Computed values

According to ωB97M-V//ωB97X-D3(BJ), the metathesis reaction MoO2Cl2 + BBr3 → MoO2BrCl + BBr2Cl in the gas phase (remark: not checked against measurements) has a transition-state enthalpy at 298 K (relative to the separated reactants, singlet path, step 1 of 2) of 29.9 kJ/mol.

According to PW6B95-D3(BJ)//ωB97X-D3(BJ), the metathesis reaction Ni(CH3)Cl + Al(CH3)3 → Ni(CH3)2 + Al(CH3)2Cl in the gas phase (remark: not checked against measurements) has a transition-state enthalpy at 298 K (relative to the separated reactants, triplet path, step 2 of 2) of -35.7 kJ/mol.

At the ωB97M-V//ωB97X-D3(BJ) level, the gas-phase ligand exchange Ni(CH2CHCH2)Cp + SiH2I2 → NiCpI + SiH2ICH2CHCH2 (remark: not checked against measurements; part of the path wasn't followed, so the barrier may be higher) shows a transition-state enthalpy at 298 K (relative to the separated reactants, singlet path, step 1 of 2) of 82.7 kJ/mol.